{"formula": "Ti at the Σ3 (111)[1-10] STGB of Mo (bcc)", "case": "1.45 solute atoms/nm²", "xc": "r²SCAN", "remark": "this method missed its lab check; the solute's site lies off the boundary plane", "impurity segregation energy at its preferred segregation site, relative to its preferred site in bulk molybdenum (negative if bound) [eV]": 0.12}